Calculated properties

- SiIOH adsorbed on Si-terminated Mo3Si(110): rev-vdW-DF2 net Bader charge on the adsorbate -0.15 e, work function change on adsorption (one adsorbate per 1.35 nm²) -0.18 eV, highest harmonic wavenumber of the adsorbate 3707 cm-1
- an isolated pair of neutral O and Pt atoms, lowest electronic state found, classical scattering by the repulsive part of the potential, O striking Pt at rest, by laboratory energy: scalar-relativistic r2SCAN (remark: not checked against measurements) nuclear stopping cross section (at 108 eV) 43.2 eV Å², nuclear stopping cross section (at 325 eV) 81.4 eV Å², nuclear stopping cross section (at 1082 eV) 145 eV Å², nuclear stopping cross section (at 3246 eV) 212 eV Å²
- the aqueous cleavage of the Si-O bond of Si(OSiH3)(OH)2-OSiH3 (a cluster model of SiO2) by H2SO4, 3 further explicit waters, etchant at 1 mol/L, its parts already together, associative path: ωB97M-V/SMD//B3LYP-D4 (remark: this method missed its lab check) Gibbs energy of the reactant complex relative to the separated reactants (25 °C) 15.1 kJ/mol, Gibbs energy of the first transition state relative to the separated reactants (Si-O forms and 2 H transfers, 25 °C) 70.3 kJ/mol, Gibbs energy of the intermediate relative to the separated reactants (adduct, 25 °C) 63.8 kJ/mol, Gibbs energy of the second transition state relative to the separated reactants (Si-O breaks, 25 °C) 69.2 kJ/mol, Gibbs energy of the product complex relative to the separated reactants (25 °C) 38.7 kJ/mol
- low-density a-InGaZnO4 (ρ = 4.75 g/cm³), O atom (bonded to 1 In and 2 Ga; 2.83 Å from the defect) at an O vacancy holding one H (charge +1; as H on metal; the missing O was bonded to 2 In, 1 Ga and 1 Zn; nearest metals Zn at 2.1 Å, Ga at 2.2 Å, In at 2.6 Å, In at 2.7 Å and Ga at 3.3 Å): r2SCAN (remark: not checked against measurements; a learned potential made the glass; without the cell's charged background, about 0.2 eV higher per unit of positive charge; with the core hole its sign may differ) initial-state O 1s binding-energy shift (relative to its element's mean in the defect-free film) -0.03 eV, initial-state O 1s binding-energy shift (relative to the same atom without the defect) -0.09 eV
- HF/Ni(111), clean surface, molecular adsorption, coverage 1.20 nm⁻²: r2SCAN+rVV10 net Bader charge on the adsorbate -0.05 e, work function change on adsorption -0.03 eV, magnitude of the adsorbate's Hirshfeld spin moment 0.01 μB
- methylated amorphous SiO2 (a model of SiOCH), with 2.8 Si-CH3 and 1.4 OH per nm², reaction PH3 → PH2* + H* (with the H going to the surface's O, opening one of the surface's Si-O bonds), 1.45 nm² cell: r2SCAN+rVV10 (remark: one patch of a glass that a learned potential made; the slab may have a lower form) Bader charge of the reacting Si atom at the transition state 3.21 e, Bader charge of the reacting O atom at the transition state -1.56 e, Bader charge of the reacting P atom at the transition state 0.53 e, Bader charge of the reacting H atom at the transition state 0.54 e
- tetragonal ZrO2, substitutional W impurity at the Zr site: DD-RSH-CAM zero phonon line (hole capture at charge +1) 3.96 eV, relaxation energy (hole capture at charge +1) 1.23 eV, mean phonon energy (hole capture at charge +1) 76 meV, lower bound on the Huang Rhys factor (hole capture at charge +1) 16.2, classical barrier to nonradiative capture (hole capture at charge +1) 1.52 eV, emission peak if radiative (hole capture at charge +1) 2.73 eV
- formation of the RhCl⁺/F⁻ ion pair in electron collisions with free RhFCl molecules: r2SCAN-D4//ωB97X-D3(BJ) (remark: not checked against measurements) thermochemical threshold energy at 0 K 9.71 eV
- a-In–Ga–Zn–O with cation ratio In:Ga:Zn = 2:3:1, O atom (bonded to 1 In and 2 Ga at 1.84 to 2.21 Å), undefected host, quenched structure no. 2: HSE06 on r2SCAN geometries (remark: such values missed their lab check; a learned potential made the glass) quadrupole coupling C_Q of ¹⁷O 4.76 MHz
- NiSi2 (space group #225), substitutional B impurity at the Ni site: PBEsol (remark: not checked against measurements; the real crystal may never be dilute in its defects) formation energy relative to that of B's most stable site (extreme Ni-rich limit, where a native defect costs no energy) 0.83 eV, formation energy relative to that of B's most stable site (extreme Si-rich limit, where a native defect costs no energy) 0.00 eV, formation energy relative to that of B's most stable site (chemical potentials midway between their two extremes) 0.00 eV
- an isolated pair of neutral Co and Bi atoms, lowest electronic state found, relative to the separate atoms: scalar-relativistic ωB97M-V (remark: not checked against measurements) interaction energy (0.8 Å apart) 495.5 eV, interaction energy (0.9 Å apart) 307.8 eV
- gas-phase oxidative insertion of Rh(acac) into CH3OH to give RhH(CH3O)(acac), acac: acetylacetonate: r2SCAN-D4//ωB97X-D3(BJ) (remark: the same calculation in ωB97M-V missed its lab check on activation energies; a ground state's spin is unsure) activation enthalpy at 298 K (from separated reactants, singlet path) -73.6 kJ/mol
- monoclinic HfO2, substitutional Mg impurity at the Hf site, net magnetization 0 μB (q = 0), 1 μB (q = -1): r2SCAN (remark: one charge is never the lowest (negative U); such values missed their lab check) relaxation energy (charge -1, from the geometry of charge 0) 3.96 eV
- gas-phase reaction IrH(CO)4 → IrH(CO)3 + CO: ωB97M-V//PBE0-D3(BJ) (remark: not checked against measurements) reaction enthalpy at 298 K 99.6 kJ/mol
- amorphous Si3N4 with 4.3×10¹⁴ cm⁻² NH2 and 4.3×10¹⁴ cm⁻² NH, reaction [C6H5S]* + Mo(CO)6 → [C6H5S]Mo(CO)5* + CO at a full inhibitor layer of benzenethiol (bound by PhSH + NH2* → C6H5S* + NH3; 3.4 per nm²), A = 1.16 nm² per cell: r2SCAN+rVV10 (remark: not checked against measurements; its edge-sharing tetrahedra may be unusually reactive; one patch of a glass that a learned potential made; the slab has a lower form) reaction energy (from the separated reactants to the adsorbed products) 1.54 eV
- a-In–Ga–Zn–O with cation ratio In:Ga:Zn = 4:2:3, O atom (bonded to 2 In and 1 Ga; 2.87 Å from the defect) at an O vacancy (charge +2; the missing O was bonded to 2 In and 2 Zn; nearest metals In at 2.2 Å, Zn at 2.3 Å, Zn at 2.4 Å, In at 2.5 Å and In at 3.4 Å): HSE06 on r2SCAN geometries (remark: such values missed their lab check; a learned potential made the glass) quadrupole coupling C_Q of ¹⁷O 5.83 MHz